When substitutional magnesium (Mg_In) with additional hydrogen near the a-Al2O3/a-In3GaZn2O8 heterointerface (in the amorphous In3GaZn2O8, 2.4 Å away from interface 1) is calculated with HSE (remark: one site in one model; includes a wider rearrangement of the stack; not checked against measurements), the binding energy (positive if bound) relative to interstitial H 5.3 Å into the amorphous In3GaZn2O8, Fermi level at the VBM of amorphous In3GaZn2O8 is -0.37 eV and the Eb (positive if bound) vs. interstitial H 5.3 Å into amorphous In3GaZn2O8, EF at mid-gap of amorphous In3GaZn2O8 is -0.26 eV.